Simulation summary

compound & space group & case & theory & electron affinity [eV] \\
\hline
(11$\bar{2}$0)-oriented AgCrTe$_2$ surface & R$\bar{3}$m & 7.9 Å film & r2SCAN+rVV10 & 5.04 \\
(100)-oriented YWN$_3$ surface & Ama2 & 5.6 Å film & LDA & 2.79 \\
Ge2STe & P21/m & (010) surface, 8.0 Å film & PBEsol & 4.26 \\
(11$\bar{2}$0)-oriented KTaO$_3$ surface & R$\bar{3}$ & 8.1 Å film & PBEsol & 2.35 \\